compound, symmetry, system, measured, functional, remark, result
tetragonal Al₆YLu, P4/mmm, -, -, DFT-r2SCAN, -, calculated band gap 0.00 eV
hexagonal BeTiGe, P6₃/mmc, -, -, DFT-PBEsol, -, net spin moment 0.00 μB per atom
triclinic SnNa₄P₆O₁₈, P1, gap: G0W0, -, the Bethe-Salpeter equation (on r2SCAN's bands), -, "BSE-calculated electron–hole binding energy of the lowest-lying spin-singlet exciton 1.385 eV; first bright exciton energy above S_1 0.000 meV; offset above S_1 of the lowest singlet exciton that is not optically dark 0.000 meV; first bright exciton's total oscillator strength 1.28 per nm³; f_osc (first bright exciton, optimal polarization) 3.8 per nm³; E(S_1) − E(T_1) 1521.8 meV"
orthorhombic In₃Mg₃Pb₃Na₂KSe₁₂, I222, -, -, DFT-r2SCAN, without LO-TO splitting, maximum zone-center phonon frequency (no LO-TO splitting) 295 cm-1
tetragonal ordered Sn₀.₂₅Ge₀.₅Si₀.₂₅, I-42d, -, -, Boltzmann equation in r2SCAN, -, "relative coherence contribution to the lattice thermal conductivity at 300 K (BTE, r2SCAN) 0.58 %; max/min LTC anisotropy at 300 K (DFT-r2SCAN + BTE) 1.17; worst-direction phonon thermal conductivity k_ph at 300 K (Boltzmann transport, r2SCAN) 25.97 W/m-K; mean fractional phonon linewidth at T = 300 K from r²SCAN Boltzmann transport calculations 0.26 %; isotropic average of the lattice thermal conductivity tensor at 300 K (Boltzmann transport, r2SCAN meta-GGA) 28.91 W/m-K"
wurtzite Ge₀.₅Si₀.₅, -, start: r²SCAN, "Ge0.5Si0.5 (alloy, amorphous): optical gap = 1.43 eV (film, hydrogenated a-Si,Ge:H, about 50 at.% Ge, magnetron sputtered, Tauc plot)", GW (G₀W₀@r2SCAN), -, calculated band gap 1.11 eV
cubic Hg₃Au, Pm-3m, -, -, DFT-r2SCAN, -, "RMS Fermi velocity v_F,rms 11.56 10⁵ m/s; a-axis plasma frequency 7.89 eV; b-axis plasma frequency 7.89 eV; c-axis plasma energy ħω_p 7.89 eV"
trigonal Al₂CaGe₂, P-3m1, (01-12) surface, -, DFT-r2SCAN, -, surface energy 0.85 J m-2